Computed values

formula; functional; remark; dissociation energy at 0 K [eV]
removal of SiH3 from gaseous Al(SiH3)Cl to leave AlCl; PBE0-D3(BJ)//ωB97X-D3(BJ); not checked against measurements; 1.16
removal of OH from gaseous Zr(OH)4 to leave Zr(OH)3; B2GP-PLYP-D3(BJ)//ωB97X-D3(BJ); not checked against measurements; 5.40
the gas-phase dissociation GeF2Cl → GeF2 + Cl; r2SCAN-D4//ωB97X-D3(BJ); not checked against measurements; 1.86
dissociation of SnH2(NH2) into SnH(NH2) and H in the gas phase; r2SCAN-D4//ωB97X-D3(BJ); not checked against measurements; 1.59